Calculations on the (10-10) surface of PdAu (R-3m) (6.5 Å film) with revPBE (remark: doubtful: it includes the strain energy of another functional's geometry) yield a surface energy of 1.1 J m-2. With SevenNet-0 (machine-learned potential), we obtain for the Ni_Co defect in Nb2MnCoSb2 (R3m) (substitution level 1/4) a substitution energy of 0.1 eV. With PBE+D3(BJ), we obtain for PtPBr (P3m1) a length of lattice vector a of 3.504 Å, a c-axis lattice parameter of 5.927 Å, a mass density of 8.062 g/cm³, a mean nearest-neighbour distance of 2.480 Å and an average interlayer spacing of 5.927 Å. With LDA, we obtain for α-SnO (P4/nmm) a DOS within ~0.4 eV of E_F of 0.043 states/eV per atom. With HSE06@PBE, we obtain for ordered Si0.5Ge0.5 (Ama2) a calculated E_g^dir of 1.034 eV. Calculations on an isolated sheet of MoSeTe (P63mc) (1 monolayer) with PBE+D3(BJ) yield a calculated E_g^dir of 1.390 eV. Calculations on the Ga_Ge defect (site 1 of 2) in R8 Ge (substitution level 1/32) with GGA-PBEsol yield a length of lattice vector a of 9.854 Å, a c-axis lattice parameter of 5.860 Å, a mean dopant-site bond length (CN = 4) of 2.492 Å and a relative change in mean atomic volume of -0.255 %. With PET-MAD-S 1.6 (machine-learned potential), we obtain for In4Al2As3Sb3 (Cm) a bulk modulus of 51 GPa. With r²SCAN, we obtain for a neutral Hf vacancy (next to 5 N and 1 O) in Hf5N5O2 (C2/m) (36-atom cell, from the pure elements) an E_f of 6.2 eV. With GGA-PBEsol, we obtain for B2 CuZn a length of lattice vector a of 2.906 Å. In experiments on it, a = 2.95 Å (β' (β-brass), CsCl type, 298 K). Calculations on ordered AlSb0.5As0.5 (P-4m2) with MACE-MPA-0 (machine-learned potential) yield a bulk modulus of 60 GPa. Calculations on Ni2CdPb (P-6m2) with GGA-PBE yield a calculated bandgap of 0.0 eV.